[DFT-HSE06] spinel Y2CdS4: computed electronic band gap = 2.10 eV